Simulation summary

O_i near the a-HfO2/a-InGaZn4O7 interface, distance to interface 1 = 1.9 Å, in a-HfO2, local coordination 2 Hf + 1 O at q = +2, 4 Hf at q = -2 / TASK (remark: one site in one model; the glass itself may hold the carrier; the same calculation in HSE06 missed its lab check) / transition level above valence band of amorphous InGaZn4O7 (+1/0) 0.18 eV / transition level above valence band of amorphous InGaZn4O7 (0/-2) 0.85 eV
near-interfacial V_O in an amorphous Al2O3/InGaZn4O7 bilayer, both layers amorphous, within non-crystalline Al2O3, 0.2 Å from interface no. 1 / DFT (r2SCAN) (remark: one site in one model; a metastable level in HSE06; a nearby site is lower; a lower state of another sort isn't counted; the same calculation in HSE06 missed its lab check) / transition level above valence band of amorphous InGaZn4O7 (+1/0) 1.25 eV